Computed values

With r2SCAN, we obtain for an O atom (neighbours Ga at 1.83 Å (which has 4 O), In at 2.11 Å (5 O), Zn at 2.18 Å (4 O), In at 2.33 Å (6 O); 1.65 Å from the defect) at an O vacancy (charge +2; the missing O was bonded to 1 In, 2 Ga and 1 Zn; nearest metals Zn at 2.2 Å, Ga at 2.3 Å, Ga at 2.4 Å, In at 2.5 Å and Zn at 3.4 Å) in amorphous In-Ga-Zn oxide (In:Ga:Zn = 3:1:2) (remark: such values missed their lab check; a learned potential made the glass) a ¹⁷O NMR quadrupolar coupling parameter C_Q of 3.53 MHz and an EFG asymmetry parameter η of 0.54.
Calculations on a substrate-free layer, 3.02 nm thick, parallel to the (0001) plane of MoP (molybdenum monophosphide) in P-6m2, No. 187 (19 atomic planes, Mo termination on each side, ordered H adsorption on the top surface at 5.5 atoms nm⁻²) with r2SCAN (remark: this method missed its lab check on elements' work functions) yield an average work function of the top and bottom surfaces of 4.13 eV.
Calculations on Mg on B's site in BN in F-43m (net spin 1 μB at charge 0 and 0 μB at charge -1) with r2SCAN + one-dimensional multiphonon theory with HSE06 coupling (remark: depends on the cell's size; from an extrapolated curve; near or past the s-wave limit, so it only shows fast capture; such values missed their lab check badly, and real capture can be far faster) yield a σ_p (direct multiphonon, 300 K, q = -1) of 2.1e-13 cm².
With PBEsol, we obtain for the band of the in-plane vibration of H bonded to three Ru (the higher in wavenumber of 2 such; one mode per cell) at the reacting site before the step C5H5* + H* → CpH (earlier: CpH dissociates at a bond to H) on bare Ru(0001) surface (simulation cell of 1.0 nm²) (remark: not checked against measurements) an infrared intensity per cell for polarization perpendicular to the surface of 0.3 km/mol.
With r2SCAN + T-matrix and Boltzmann transport, we obtain for Li_In in bixbyite diindium trioxide (C2-symmetric In site, q = +1, 1 unpaired electron(s), no free-carrier scattering) (remark: this method missed its lab check on dopants that give free carriers; the defect's scattering is probably a little low; leaves out scattering by the defect's spin or reorientation; rough, as an atom is too loosely held to be harmonic) a threshold defect concentration (10% decrease in lattice thermal conductivity κ_lat, 300 K) of 2.3e+19 cm^-3 and a threshold defect concentration (50% decrease in lattice thermal conductivity κ_lat, 300 K) of 3.7e+20 cm^-3.
Calculations on Pb_Ga in gallium aluminum nitride (GaAl7N8) in Cm, No. 8 (ordered structure, atoms exchanged with the bulk elements) with r2SCAN with HSE06 band edges (remark: not checked against measurements) yield an E_form (E_F at midgap) of 4.52 eV and a most stable charge state with the Fermi level at midgap of 1 e.
With RPBE on r2SCAN+rVV10 geometries, we obtain for a ferroelectric o-phase (Pca21) Hf0.5Zr0.5O2 (001) layer between two grounded W (110) contacts (8 cation planes thick, ordered alloy, bcc W strained to fit the film, abrupt single-domain model, polarization counted from cubic fluorite, with Hf in place of all the outermost cations at its top interface, polarized away from the top interface) (remark: not checked against measurements) an electric field across the film thickness (negative when opposing the polarisation) of 3.1 MV/cm.
Calculations on a W atom (in F5W; bonded to 5 F, and to N of the surface) of the adsorbed product of the step WF6 → WF5* + F* on clean (100) surface of TiN (θ = 0.86 nm⁻²) with r2SCAN ΔSCF on r2SCAN+rVV10 geometries (remark: not checked against measurements; the program warned about the relaxation's electronic state; the product may have lower forms; about the mean of a spin-split line; less sure for a transition metal in a compound) yield a work-function-corrected W 4f7/2 binding energy shift vs. W with 6 bonded F neighbours in WF6 vapour (Φ of the adsorbate-free surface added) of -10.31 eV, an initial-state W 4f7/2 binding energy shift (vs. W bound to 6 F in gaseous WF6, work function of the adsorbate-free surface added) of -5.95 eV and a final-state (FS) term of the W 4f7/2 CLS (ref. W bound to 6 F in WF6 gas, adsorbate-free surface WF added) of -4.36 eV.
With r2SCAN + harmonic transition-state theory, we obtain for F hopping between interstitial positions in TiB2 (titanium diboride) in P6/mmm, No. 191 (along [001], the slowest diffusion direction) (remark: not checked against measurements; most of the impurity would be trapped at vacancies, so a measured diffusivity would be lower) a log10 of the diffusion coefficient in m²/s at 100 °C of -37.5, a log10 of the diffusion coefficient in m²/s at 400 °C of -23.3, a log10 of the diffusion coefficient in m²/s at 800 °C of -16.7, a diffusion activation energy Q (from the slope of the Arrhenius plot at 400 °C) of 2.35 eV and a log₁₀[D₀/(m² s⁻¹)] at 400 °C of -5.7.
With PBEsol ΔSCF on r2SCAN+rVV10 geometries, we obtain for a surface Si atom (bonded to O and 2 C, and to C of the adsorbate; 1.3 Å below the adsorbate-free surface's top heavy atom) beside reacted C2H2 (turned into C3H5 (with CH3 from the slab, on Si)) on trimethylsilylated α-cristobalite SiO2(101) (2.4 OSiMe3/nm², 2.4 OH/nm²) (θ = 0.61 nm⁻²) (remark: its lab check passed, but had no case like this; one of several forms of this termination; other products may be lower) a Si 2p3/2 binding energy (referenced to the vacuum level of the adsorbate-free surface, calibrated to one measured line) of 105.53 eV and a binding energy offset of the silicon 2p3/2 photoemission peak from the substrate's own peak of -2.05 eV.
With PBEsol, we obtain for the band of the Si-O stretch of O bonded to two Ga and Si (one mode per cell) at the reacting site after the step SiMe3(NMe2) → SiMe3* + NMe2* on bare β-Ga2O3(010) (1.4 nm² cell) (remark: not checked against measurements; the product may have lower forms) an infrared intensity per cell for polarization perpendicular to the surface of 19 km/mol.
With rev-vdW-DF2, we obtain for an adlayer of dmap on Al-terminated NiAl(100) (1.0 nm² cell, dmap: 1-dimethylamino-2-propoxide) (remark: not checked against measurements; a forced packing, past saturation) an average formation energy per adsorbate at a coverage of 5.0 nm⁻², relative to gas-phase CH4, H2O, NH3 and H2 of 3.21 eV and an average formation energy per adsorbate at a coverage of 6.0 nm⁻², relative to gas-phase CH4, H2O, NH3 and H2 of 4.03 eV.